First-principles data

With DFT-r2SCAN, we obtain for CaTa11Si24 in C2 a bulk modulus K of 180 GPa.
With DFT-HSE06, we obtain for Zn$_2$Ga$_2$O$_5$ in R3m an n-type Fermi surface complexity factor N$_v$*K* from HSE06 of 1, a smallest principal electron effective mass (HSE06) of 0.26 m_0, a m$_e$* (HSE06, heaviest direction) of 0.28 m_0, a smallest HSE06-calculated vertical energy difference between the electron band and the next band near the CB edge of 1.96 eV, an assured HSE06 conduction-band complexity factor of 1 and an assured electron density-of-states effective mass (HSE06) of 0.26 m_0.
Calculations on the (001) Ga$_2$AlAsTe$_3$ surface in Cm with r2SCAN+rVV10 (remark: may be polar) yield an E$_{surf}$ of 0.59 J/m^2.
With DFT-r2SCAN, we obtain for ZrSi2 in Cmcm (face: (0 1 0)) a γ_(010) for the most stable termination of 1.62 J/m^2 and a work function of the most stable (010) termination of 4.40 eV.
Calculations on C40 NbGe$_2$ with r2SCAN, quasi-harmonic to first order yield a direction-averaged linear expansion coefficient α$_L$(300 K) computed with the r2SCAN functional of 9.6 ppm/°C, a r²SCAN mean coefficient of linear thermal expansion (CLTE) between 300 and 1000 K of 10.0 ppm/°C, a r2SCAN-calculated mean Grüneisen constant at 300 K of 1.78 and a (∂P/∂T)_V at 300 K (r2SCAN) of 4.32 MPa/K.
Calculations on SrZn$_4$O$_5$ in P3m1 with DFT-r2SCAN yield a net spin moment of 0.00 μB per atom.
Calculations on K$_4$BaI$_6$ in Cmcm with r2SCAN+rVV10 yield a formation energy of -1.78 eV/atom.
Calculations on β-Ge$_3$N$_4$ with DFT-HSE06 yield a net spin moment of 0.00 μB per atom.
Calculations on MnCo$_5$Ga$_4$ in P4/mmm with DFT-r2SCAN yield a formation energy of -0.19 eV/atom.
With DFT-r2SCAN, we obtain for alpha-ZnMoO$_4$ a r2SCAN-calculated ε$_{inf}$ of 3.55.
Calculations on TiGaAl2 in P4/mmm with DFT-r2SCAN yield a formation energy of -0.39 eV/atom.
Calculations on ZnGeTeO$_6$ in P312 with DFT-HSE06 yield a computed smallest direct band-gap energy E$_g$,dir of 4.07 eV.
Calculations on the (01$\bar{1}$5) In$_3$Te$_2$ surface in R$\bar{3}$m with r2SCAN+rVV10 yield a WF of 4.31 eV.
Calculations on V in dilute solid solution in ZnZr$_8$N$_4$ in I4/m with DFT-r2SCAN yield a vanadium heat of solution of 0.00 eV, a V solution enthalpy at saturation of 0.00 eV and a volume change per V solute atom of 0.6 Å³.
Calculations on the (101) K$_2$SnSe$_3$ surface in P$\bar{1}$ with r2SCAN+rVV10 yield an ionization energy of 5.14 eV.
With DFT-r2SCAN, we obtain for the (20-1) surface of La5Au2 in C2/c an E$_{surf}$ of 0.86 J/m^2.
Calculations on BaLaCuO$_2$(BO$_3$) in P4bm with DFT-r2SCAN yield a net spin moment of 0.00 μB per atom.
With DFT (LDA), we obtain for the (100) TiN surface a WF of 3.19 eV. When TiN (Fm-3m) is measured, the work function is 4.7 eV.
With r2SCAN+rVV10, we obtain for PbAl$_2$Ge$_2$O$_8$ in P$\bar{3}$ a mean atomic volume of 14.6 Å³/atom.
With DFT-r2SCAN, we obtain for LiPr2Zn16 in R3m (remark: 4f moments left out) a net spin moment of 0.00 μB per atom.
Calculations on LaRh$_5$Si$_2$ in Immm with DFT-r2SCAN yield a formation energy of -0.84 eV/atom.
Calculations on Hf$_{10}$Ga$_3$Sb$_3$ in P$\bar{6}$2m with DFT-r2SCAN yield a mean atomic volume of 20.5 Å³/atom.
With RPA on RPBE's orbitals, for r2SCAN's lowest face, we obtain for SrB6 in Pm-3m a surface energy γ (RPA) of 2.22 J/m^2.
Calculations on K$_2$Zn$_3$S$_4$ in Ibam with derived from HSE06, and from the study of self-trapping (r2SCAN, with the carrier's self-interaction removed) yield a computed band gap minus the self-trapped hole level depth of 2.92 eV.
Calculations on the (20$\bar{1}$) Hf$_2$Ni$_6$Pt surface in C2/m (spin-restricted) with DFT-r2SCAN yield a WF of 4.37 eV.
With DFT-r2SCAN, we obtain for CaNi$_{31}$ in I4/mmm a largest atom-resolved magnetic moment of 0.87 μ_B, a J$_s$ of 0.73 T, an abs(P(E$_F$)) of 75 % and an energy advantage of parallel spin alignment over the best alternative arrangement of 33 meV per magnetic atom.
Calculations on the (100) Pd$_{13}$B$_2$ surface in P$\bar{1}$ with DFT-r2SCAN yield an E$_{surf}$ of 1.63 J/m^2.
With DFT-r2SCAN, we obtain for neutral V$_\text{O}$ in GeSiO$_4$ in I$\bar{4}$ (O-rich) a formation energy of 4.14 eV.
With r2SCAN+rVV10, we obtain for Sr$_2$GeSiAs$_4$ in I$\bar{4}$ a formation energy of -0.71 eV/atom.
With DFT-r2SCAN, we obtain for NaSrBr$_3$ in R$\bar{3}$ a computed band gap of 5.16 eV.
With DFT-r2SCAN, we obtain for a neutral La vacancy in La2GeS5 in P21/c a ΔM$_{tot}$ per vacancy of 1 μ_B.
With DFT-r2SCAN, we obtain for Pt$_3$In$_4$ in R$\bar{3}$m a bulk modulus K of 113 GPa.